Computed values

Task: estimate the DFT (r2SCAN) result for Ba2Sr4N3H3 (C2/m).
Answer: average volume per atom 20.7 Å^3/atom

Q: What does OFR2 give for cubic Au1 Co3 N1 (Pm-3m)?
A: The average volume per atom is 10.9 Å^3/atom.